Compound	Symmetry	System	Theory	Remark	Result
VMnAlC	P-3m1, trigonal	P3m1 order with 0% unlike pairs	DFT (PBE)	-	net magnetic moment μ 0.6 μB/atom
Ti4GeSi7	C2	-3% uniaxial strain along [001]	PET-OMAD-S (machine-learned potential)	-	atomic volume 14 Å3/atom
RbKAl2Cl8	Cmmm	-	rVV10	-	atomic volume 26 Å3/atom
ordered YSc$_{0.5}$In$_{0.5}$N$_2$	P2/m, monoclinic	-	DFT (PBEsol)	doubtful	mean high-frequency relative permittivity 10.11; directionally averaged long-wavelength refractive index 3.179
RhCo	R-3m	-	DFT (PBEsol)	-	near-Fermi-level density of states (DOS, window half-width ≈ 0.2 eV) 1.290 states/eV per atom; avg. Fermi velocity v$_F$ 3.456 10⁵ m/s; spin polarisation in the vicinity of the Fermi level -13.79 %; largest local magnetic moment (spin contribution) 1.670 μ_B
CdHfBi2	R-3m	-	PET-OMat-S (machine-learned potential)	-	wavenumber of the lowest-lying optical phonon at the Brillouin zone centre (negative if imaginary) 12.66 cm⁻¹
MoTe$_2$	-	two-dimensional structure, -0.5% biaxial strain in its plane	Stillinger-Weber (force field)	-	energy relative to the unstrained structure 0.580 meV per atom; average in-plane stress (tensile positive) -0.525 N/m
Cr$_{12}$AsP$_6$	P-6, hexagonal	-	DFT (PBE)	-	unit cell dimension a 8.858 Å; lattice parameter c 3.418 Å
GeSe	-	two-dimensional structure	DFT (PBEsol)	-	E$_{vac}$ − E$_{VBM}$ 4.3 eV
TiSi$_6$C$_7$	R3m, rhombohedral	+0.75% uniaxial strain along [0001]	DFT (PBEsol)	-	theoretical minimum direct band gap 1.383 eV
ordered Mg$_{0.5}$Cd$_{0.5}$S$_{0.5}$Se$_{0.5}$	R3m, rhombohedral	-	DFT (PBEsol)	-	atomic volume 20 Å3/atom
TiCrAlC	P3m1	P3m1 order with 33% unlike pairs	DFT (PBEsol)	-	near-Fermi-level density of states (DOS, window half-width ≈ 0.4 eV) 0.616 states/eV per atom; configurational energy (P63mc ordering taken as zero) 10.27 meV per atom